Calculated properties

## HgCd2S2Se (P3m1), (11-20) surface, 4.3 Å film
r2SCAN results
electron affinity (EA): 3.98 eV